When CoTaGe (space group Pnma) is calculated with PBE, the magnetic moment is 0.00 μB/atom.